Computed values

We ran harmonic transition-state theory on rev-vdW-DF2 on the reaction CH2CHCH* + O* → CHCHCH* + OH* on the Rh(100) surface (remark: this method missed its lab check on barriers; a lower path, on which other bonds change too, may exist) and found that its log₁₀(k1/s⁻¹), forward step, per site with θ = 1 for each adsorbed reactant, T = 200 °C is 0.1, its log₁₀(k1/s⁻¹), forward step, per site with θ = 1 for each adsorbed reactant, T = 300 °C is 2.3, its log₁₀(k1/s⁻¹), forward step, per site with θ = 1 for each adsorbed reactant, T = 400 °C is 3.9 and its log10 of the reverse rate constant in s⁻¹ at 300 °C, per site at unit coverages is 0.4. We ran DFT-r2SCAN on the substitutional-interstitial V-N pair (V on the Cu site) in copper (Fm-3m, cubic) (108-atom host supercell) and found that its V–N separation in the most stable configuration found is 1.76 angstrom. When the etch step (*O)2SiF2 + HF(g) + MeOH(g) → (*O)SiF3 + *OH + CH3OH(g) (HF breaking the Si-O back bond, with MeOH as the proton's relay) on geminal-silanol-terminated α-quartz SiO2(0001) (9.7 OH nm⁻²) (cell area 1.44 nm²) is calculated with r²SCAN+rVV10 (remark: not checked against measurements; a better way to the gas may need less), the desorption energy of the gas-phase product is 0.57 eV. We ran DFT-HSE06 on the silicon-yttrium pair (Si_Zr–Y_Zr) in monoclinic zirconium(IV) oxide (charge 0, spin 1/2, about C1 symmetry, nucleus: Zr with 7 O at 2.03 to 2.28 Å, 4.24 Å from the atom with the most spin) (remark: a lower, rearranged state exists; the isotropic part is numerically unsure by about 3 MHz; the isotropic part lacks core polarization) and found that its isotropic component of the ⁹¹Zr hyperfine tensor is -26.6 MHz.